Computed values

PBEsol gives Sc7AlN8 (space group C2/m) (-2.4% uniaxial strain along [100]) an energy relative to the unstrained cell of 7.740 meV/atom and a uniaxial stress, positive in tension of -9.642 GPa.
WC predicts that C$_{2}$TaTi (space group P4/mmm, tetragonal) (ε_[100] = +2%, uniaxial) has a density of states within about 0.2 eV of the Fermi level of 0.301 states/eV per atom, a mean Fermi velocity of 6.800 10⁵ m/s, an energy relative to the unstrained cell of 6.316 meV/atom and a uniaxial stress, positive in tension of 9.784 GPa.
LDA predicts that AlCo$_{2}$Ga (space group Fm$\bar{3}$m, cubic) has a density of states within about 0.2 eV of the Fermi level of 0.570 states/eV per atom and a mean Fermi velocity of 2.866 10⁵ m/s.
PBEsol predicts that AlInO$_{6}$Sn$_{2}$ (space group R3, rhombohedral) (under biaxial strain of -0.5% in the (0001) plane) has a mean electron effective mass of 1.34 m_e.
PBE predicts that Al$_{2}$CoNi (space group P4/mmm, tetragonal) has a net magnetic moment of 0.13 μB/atom.
PBE gives Ge$_{4}$Si$_{3}$Ta (space group Amm2, orthorhombic) a volume of 23.2 Å³/atom.
r2SCAN gives Mg₄SSeTe₂ (space group P3m1) a density of 3.342 g/cm³, a mean distance to the nearest neighbour of 2.597 Å, a lattice constant a of 4.346 Å, a lattice constant c of 14.08 Å and a mean distance from the Mg site to its 4 nearest neighbours of 2.660 Å.
PBEsol predicts that Ba$_{2}$O$_{6}$SnTi (space group P4/mmm, tetragonal) has a theoretical smallest direct gap of 1.875 eV.
r2SCAN gives Ge$_{3}$Si (space group P6$_{3}$mc, hexagonal) a lowest optical phonon at the zone centre (negative if imaginary) of 55.44 cm⁻¹.
PW91 gives NbO$_{6}$ScSr$_{2}$ (space group P4/mmm, tetragonal) a volume of 13.8 Å³/atom.
PBEsol gives Pb2HfSnO6 (space group P4/mmm) a lattice constant a of 5.769 Å, a lattice constant c of 4.110 Å, a density of 9.801 g/cm³ and a mean distance to the nearest neighbour of 2.210 Å.
MACE-MPA-0 (machine-learned potential) gives BaNb2O6 (space group P4/mmm) (remark: without LO-TO splitting) a highest zone-center phonon frequency of 821 cm-1.